Simulation summary

Compound  Case  Theory  Remark  Infrared band strength per cell for out-of-plane polarisation [km/mol]
a-SiO2 surface at a coverage of 4.1 OH/nm²  band of the Si-O stretch of OH bonded to Si (mixed with the bend of OH bonded to Si; the higher in wavenumber of 2 such; one mode per cell) at the reacting site before the step O-SiHCl2* + H2O → O-SiHCl(OH)* + HCl (earlier: SiHCl3 binds at O-H and loses Cl as HCl), 1.5 nm² cell  rev-vdW-DF2  not checked against measurements; one small patch, and a learned potential made the glass  110
H-terminated Si(001)-(2×1)  band of the bend of H bonded to two Si (mixed with the bend of SiH bonded to two Si; the higher in wavenumber of 2 such; one mode per cell) at the reacting site after the step H* + H* → H2(g) (with both atoms from the first of two neighbouring top atoms that aren't dimerised (SiH-H and SiH-H); each site atom also has an outer H), 2.4 nm² cell  GGA-PBEsol  not checked against measurements; the product may have lower forms  0.0
(0001)-oriented β-Si3N4 with 6.0 NH2 and 6.0 NH surface species per nm²  band of the C-H stretch of CH3 bonded to N (mixed with the symmetric C-H stretch of CH3 bonded to N; the 3rd highest in wavenumber of 3 such; 2 modes per cell) at the reacting site after the step N-H* + Hf(NMe2)4 → N-Hf(NMe2)3* + HNMe2, 1.5 nm² cell  GGA-PBEsol  not checked against measurements; the product may have lower forms  6.2